formula & space group & theory & imaginary part of the film's refractive index at 193 nm & film RI at 193 nm \\
\hline
monoclinic Ta3O6N & Cm, no. 8 & r2SCAN with the gap of HSE06, with independent particles & 1.48 & 2.42 \\